DFT results

Formula	Symmetry	System	Theory	Remark	E_vac − E_F [eV]
(0001)-oriented V3Ru2Fe2 surface	R-3m, no. 166	11.8 Å thick film	PBEsol	doubtful	4.45